First-principles data

compound & symmetry & case & functional & remark & result \\
\hline
m-HfO$_2$(010) with TiN(001) top and bottom electrodes & - & O atom (bonded to 2 Hf at 1.95 to 1.97 Å with an angle of 108°; 2.7 Å from the defect's centre; 4.3 Å into the monoclinic HfO2(010) from the electrode's outer plane) at interstitial O (2.1 Å into the monoclinic HfO2(010) from the electrode's outer plane) in a stack & LAK ΔSCF on r²SCAN geometries & atoms' shifts narrowly missed their lab check; one small model of the interface; the stack has a lower, rebuilt form; includes a wider rearrangement of the stack; atoms move off their sites; the shift's zero is unsure by a few tenths of an eV & ΔE$_B$(O 1s) with respect to the mean E$_B$ 3 to 5.5 Å from the metal in monoclinic HfO$_2$(010) without the defect -1.16 eV \\
non-crystalline InGaZnO$_4$ & - & O atom (neighbours Zn at 2.02 Å (which has 4 O), In at 2.13 Å (5 O), In at 2.14 Å (6 O), In at 2.27 Å (6 O)), melt-quench model no. 2, without defects & r²SCAN ΔSCF & not checked against measurements; a learned potential made the glass & O 1s XPS binding energy shift vs. the mean over O atoms in the defect-free film 0.21 eV \\
amorphous mixed oxide of indium, gallium and zinc in the atomic proportions 4:2:3 & - & O atom (neighbours In at 2.14 Å (which has 4 O), In at 2.17 Å (6 O), In at 2.37 Å (6 O), In at 2.38 Å (7 O); 2.74 Å from the defect) at an O vacancy holding one H (charge +1; as H on metal; the missing O was bonded to 2 In and 2 Zn; nearest metals Zn at 1.8 Å, Zn at 1.9 Å, In at 2.0 Å, In at 2.6 Å and In at 3.7 Å) & HSE06 ΔSCF on r²SCAN geometries & not checked against measurements; a learned potential made the glass; without the cell's charged background, about 0.2 eV higher per unit of positive charge & O 1s XPS binding energy shift vs. the mean over O atoms in the defect-free film -0.17 eV \\
amorphous In-Zn oxide (In:Zn = 1:5) & - & O atom (neighbours Zn at 1.95 Å (which has 4 O), Zn at 2.01 Å (4 O), Zn at 2.01 Å (4 O), In at 2.19 Å (5 O)), defect-free, quenched sample 2 & r²SCAN ΔSCF & not checked against measurements; a learned potential made the glass & O 1s XPS binding energy shift vs. the mean over O atoms in the defect-free film 0.08 eV \\
TiN(111), with a full layer of NH in the places of the next N & - & O atom (in ClMoO2; bonded to Mo; accepting 2 H bonds from N; one of 2 alike) of the adsorbed product of the step N-H* + MoO2Cl2 → N-MoO2Cl* + HCl, coverage 1.08 per nm² & PBEsol ΔSCF on r²SCAN+rVV10 geometries & not checked against measurements; an idealized termination; the product may have lower forms & O 1s core-level shift (CLS) from O bound to Mo in gas-phase MoO$_2$Cl$_2$ after conversion to the vacuum scale by adding the adsorbate-free surface's work function -5.57 eV \\
rutile SnO2 & P42/mnm & N on O's site next to interstitial H, charge 0, atom: O with 3 Sn at 2.04 to 2.08 Å, 2.7 Å from the defect & PBEsol ΔSCF on r²SCAN geometries & such values missed their lab check & change in oxygen 1s binding energy from its perfect-crystal value -0.15 eV \\
clean Co(0001) & - & O atom (in Cl2MoO; bonded to Mo, and to 2 Co of the surface) of reacted MoOCl4 (split into Cl2MoO (on Co) and 2 × Cl (on Co)), adsorbed at an areal density of 1.19/nm² & RPBE ΔSCF on r²SCAN+rVV10 geometries & not checked against measurements; other products may be lower & O 1s core-level shift (CLS) from O bound to Mo in gas-phase MoOCl$_4$ after conversion to the vacuum scale by adding the adsorbate-free surface's work function -3.45 eV \\
β-gallium(III) oxide & C2/m & gallium interstitial (Ga$_{i}$), charge +1, atom: O with 4 Ga at 1.93 to 2.12 Å, 2.0 Å from the defect & HSE06 ΔSCF on r²SCAN geometries & such values missed their lab check & O 1s binding energy shift with respect to the corresponding site in the pristine bulk 0.88 eV; O 1s core-level shift with respect to the site-averaged pristine bulk value 0.65 eV \\
hydroxylated monoclinic HfO2(001), with 7.6 bridging OH per nm² & - & O atom (in C2H3O2; bonded to C; accepting 2 H bonds from O) of reacted acetic acid (split into C2H3O2 (on Hf) and H (on O)), coverage 0.95 per nm² & r²SCAN ΔSCF on r²SCAN+rVV10 geometries & not checked against measurements; other products may be lower & O 1s BE shift (reference: O attached to C in AcOH vapor) -1.48 eV; initial-state part of BE(O 1s) − BE(1s of C-bonded O in AcOH gas) 0.19 eV; screening contribution to the O 1s binding energy shift with respect to O bound to C in gaseous AcOH -1.67 eV \\
wurtzite zinc(II) oxide & P6$_3$mc & defect pair of the oxygen vacancy and the oxygen vacancy (V$_{O}$–V$_{O}$), charge +2, atom: O with 4 Zn at 1.89 to 2.03 Å, 3.2 Å from the defect & PBEsol ΔSCF on r²SCAN geometries & such values missed their lab check & change in oxygen 1s binding energy from its perfect-crystal value 0.87 eV \\
α-cristobalite SiO2(101) with 4.9 single silanols per nm² & - & O atom (in C4H13N2OZr; bonded to H and Zr; accepting an H bond from O) of the adsorbed product of the step O-Zr(NMe2)3* + H2O → O-Zr(NMe2)2(OH)* + HNMe2 (earlier: Zr(NMe2)4 binds at O-H and loses NMe2 as HNMe2), coverage 0.61 per nm² & PBEsol ΔSCF on r²SCAN+rVV10 geometries & not checked against measurements; the product may have lower forms & O 1s chemical shift referenced to the oxygen atom bonded to 2 H in the free H$_2$O molecule -2.48 eV \\
clean Pt(111) & - & O atom (in ClMoO2; bonded to Mo) of the adsorbed product of the step MoO2Cl2 → MoO2Cl* + Cl*, adsorbed at an areal density of 0.94/nm² & r²SCAN ΔSCF on r²SCAN+rVV10 geometries & not checked against measurements; the program warned about the relaxation's electronic state; the product may have lower forms & O 1s core-level shift (CLS) from O bound to Mo in gas-phase MoO$_2$Cl$_2$ after conversion to the vacuum scale by adding the adsorbate-free surface's work function -2.91 eV; initial-state contribution to the O 1s core-level shift relative to O bonded to Mo in gas-phase MoO$_2$Cl$_2$, with the work function of the adsorbate-free surface added -0.16 eV; electronic relaxation part of the work-function-corrected oxygen 1s XPS shift vs. O attached to Mo in MoO$_2$Cl$_2$ vapour (Φ of the adsorbate-free surface added) -2.75 eV \\
alpha-aluminum oxide & R$\bar{3}$c & antimony-for-aluminum substitution (Sb$_{Al}$), charge +2, atom: O with 3 Al at 1.89 to 2.06 Å and 1 Sb at 1.93 Å, 1.9 Å from the defect & PBEsol ΔSCF on r²SCAN geometries & such values missed their lab check & change in oxygen 1s binding energy from its perfect-crystal value 1.63 eV \\
non-crystalline Al$_2$O$_3$ layer over a non-crystalline InGa$_3$Zn$_2$O$_8$ underlayer & - & O atom (bonded to 3 Al at 1.74 to 1.99 Å; 2.5 Å from the defect's centre; 5.3 Å into the amorphous Al2O3 from the interface) at an O vacancy (charge +2; 5.2 Å into the amorphous Al2O3 from the interface) in a stack & PBEsol ΔSCF on HSE06 geometries & atoms' shifts narrowly missed their lab check; one small model of the interface & ΔE$_B$(O 1s) relative to the same atom in the defect-free system 0.89 eV; initial-state contribution to the O 1s core-level shift relative to the same atom without the defect 1.07 eV; ΔE$_B$^final(O 1s), screening term only, vs. the same atom without the defect -0.18 eV \\
Al$_2$O$_3$ film on the Al$_{0.25}$Ga$_{0.75}$N(0001) substrate & - & O atom (bonded to 3 Ga at 1.92 to 2.23 Å and 1 Al at 1.94 Å; 0.1 Å from the defect's centre; 1.4 Å into the Al0.25Ga0.75N from the interface at the Ga face (0001) of Al0.25Ga0.75N) at an N vacancy (charge +3; 1.5 Å into the Al0.25Ga0.75N from the interface at the Ga face (0001) of Al0.25Ga0.75N) in a stack & HSE06 ΔSCF & atoms' shifts narrowly missed their lab check; one small model of the interface; the glass has partly ordered; includes a wider rearrangement of the stack; atoms move off their sites; includes this model's interface dipole; not converged with the cell's size & O 1s BE shift (reference: mean peak position inside the amorphous Al$_2$O$_3$, defect absent) 2.05 eV \\
orthorhombic Hf$_{0.5}$Zr$_{0.5}$O$_2$(100) slab supported on non-crystalline SiO$_2$ & - & O atom (bonded to 1 Si at 1.69 Å, 1 Zr at 2.17 Å and 1 Hf at 2.24 Å; 3.7 Å from the defect's centre; 1.2 Å into the orthorhombic Hf0.5Zr0.5O2 from the interface) at an O vacancy (charge +2; 2.1 Å into the amorphous SiO2 from the interface) in a stack & r²SCAN ΔSCF on HSE06 geometries & atoms' shifts narrowly missed their lab check; one small model of the interface; the alloy is an ordered stand-in; includes a wider rearrangement of the stack & ΔE$_B$(O 1s) relative to the same atom in the defect-free system 0.94 eV \\